Calculated properties

Calculations on BaSrTe2O6 in R-3 with r2SCAN+D4 yield a direction-averaged hole mass mh (harmonic mean) of 2.140 m0.